First-principles data

DFT (r2SCAN) gives Cu2F8PbTl (I-4, #82) an E_f of -1.96 eV atom⁻¹.
DFT (r2SCAN) predicts that MgNi5 (Cmmm, #65) has a normalized volume derivative of the magnetic moment, (V/M)(dM/dV) of 1.02 and a B of 166 GPa.
DFT (r2SCAN) gives RbNa2TaO4 (I-42m) a cell volume per atom of 16.8 Å3/atom.
DFT (r2SCAN) predicts that AuErO3 (P21/m, #11) has a cell volume per atom of 12.4 Å3/atom.
DFT (r2SCAN) gives the 57Fe Mössbauer parameters of FeP2RuSc (I-4m2, #119) a δ_IS (Fe, rel. to α-Fe) of 0.34 mm/s, a quadrupolar splitting for Fe of -0.21 mm/s, a principal EFG component V_zz at the Fe site of -1.27 ×10²¹ V/m² and an asymmetry parameter η of the Fe EFG tensor of 0.00.
DFT (r2SCAN) predicts that AgCY2 (R-3m, #166) has an yttrium 4d occupation number per atom of 1.9, a silver 4d occupation number per atom of 9.8, a barycentre of the filled part of the Ag 4d band referenced to the Fermi energy of -5.08 eV, a carbon 2p occupation number per atom of 3.4 and a barycentre of the filled part of the C 2p band referenced to the Fermi energy of -1.89 eV.
DFT (r2SCAN) predicts that B2Be2O6Pb (P-1, #2) has a computed E_gap of 3.98 eV.
r²SCAN+rVV10 predicts that the 237Np Mössbauer parameters of Cs4NpS4 (I-42m, #121) has a chemical isomer shift of neptunium with respect to NpAl2 of -19 mm/s.